Computed values

SiOCH model surface of methylated a-SiO₂ (2.8 Si-CH₃/nm², 1.4 OH/nm²), reaction tBuCOOH → O2CtBu* + H* (by O-H scission, opening one of the surface's Si-O bonds; tBuCOOH = pivalic acid), lateral cell area: 1.45 nm² by r2SCAN+rVV10 (remark: one patch of a glass that a learned potential made; the slab may have a lower form) => Bader charge of the reacting Si atom at the transition state 3.23 e, Bader charge of the reacting H atom at the transition state 0.67 e